{"compound": "Sr3ScCrO6", "space_group": "R-3c", "system": "temperature: 300, mass of: Cr, mass: 69.7", "method": "Boltzmann equation in PET-OMat, on a structure that the potential relaxed and DFT didn't, with Cr's mass set to 69.7", "remark": "without scattering by spins", "average lattice thermal conductivity at room temperature from the Boltzmann transport equation (machine-learned potential, mass of one element changed) [W/m-K]": 5.97, "largest eigenvalue of the κl tensor at room temperature (Peierls–Boltzmann equation, machine-learned force field, mass of one species rescaled) [W/m-K]": 9.24, "lattice thermal conductivity along the least conductive direction at room temperature (BTE, machine-learned potential, atomic mass of one element changed) [W/m-K]": 4.33, "ratio of maximum to minimum directional lattice thermal conductivity at room temperature from the Boltzmann transport equation with a machine learning potential and a modified atomic mass for one element": 2.13, "isotopically pure κ_lat at room temperature (orientational average, phonon BTE, machine-learned force field, mass substitution on one element) [W/m-K]": 6.00, "lattice thermal conductivity along the a axis at room temperature from the Boltzmann transport equation using a machine learning interatomic potential, with the mass of one element altered [W/m-K]": 4.33}
{"compound": "BaSn2P2", "space_group": "R-3m", "system": "temperature: 300, mass of: P, mass: 75.0", "method": "Boltzmann equation in PET-MAD, on a structure that the potential relaxed and DFT didn't, with P's mass set to 75", "average lattice thermal conductivity at room temperature from the Boltzmann transport equation (machine-learned potential, mass of one element changed) [W/m-K]": 3.42, "largest eigenvalue of the κl tensor at room temperature (Peierls–Boltzmann equation, machine-learned force field, mass of one species rescaled) [W/m-K]": 4.10, "lattice thermal conductivity along the least conductive direction at room temperature (BTE, machine-learned potential, atomic mass of one element changed) [W/m-K]": 2.06, "ratio of maximum to minimum directional lattice thermal conductivity at room temperature from the Boltzmann transport equation with a machine learning potential and a modified atomic mass for one element": 1.99, "isotopically pure κ_lat at room temperature (orientational average, phonon BTE, machine-learned force field, mass substitution on one element) [W/m-K]": 3.46, "MLIP-BTE average phonon linewidth normalized by frequency at room temperature with mass substitution on one element [%]": 1.29}